{"formula": "marcasite LiO2", "sg": "Pnnm, orthorhombic", "xc": "r2SCAN", "total magnetic moment per atom [μB/atom]": 0.00}
{"formula": "monoclinic Sc5ZrN4", "sg": "C2/m, monoclinic", "xc": "r2SCAN", "surface energy for the energetically favored orientation and termination [J m-2]": 1.22, "work function of the most stable termination of the lowest-energy surface [eV]": 2.63}
{"formula": "BeZnSn2As4", "sg": "I-4", "case": "Zr on Sn's site", "xc": "the study of a defect (r²SCAN, against HSE06's band edges)", "ΔEf of the defect at midgap under optimal growth conditions for its formation [eV]": 1.40, "E_form (lowest-energy defect site, midgap EF, growth conditions favouring the defect) [eV]": 1.40}
{"formula": "rhombohedral ScAlB3", "sg": "R-3m, rhombohedral", "xc": "r2SCAN", "ΔEf [eV/atom]": -0.55}
{"formula": "orthorhombic TaNi5(010) surface", "sg": "Cmmm, orthorhombic", "case": "no spin", "xc": "r²SCAN+rVV10", "work function [eV]": 4.49}
{"formula": "rhombohedral Ni2FeSbO6", "sg": "R3, rhombohedral", "xc": "r²SCAN+U", "maximum local magnetic moment [μ_B]": 3.97, "saturation magnetic polarisation Js [T]": 0.00, "magnetic energy difference ΔE = E_other − EFM (lowest-energy other order) [meV per magnetic atom]": -29}
{"formula": "FeCoGe4", "sg": "Cmmm", "case": "(201) surface", "xc": "r2SCAN", "specific surface energy [J m-2]": 1.17}
{"formula": "tetragonal Ag3PbS4", "sg": "I-42m, tetragonal", "xc": "r²SCAN+rVV10", "bulk modulus B0 [GPa]": 61}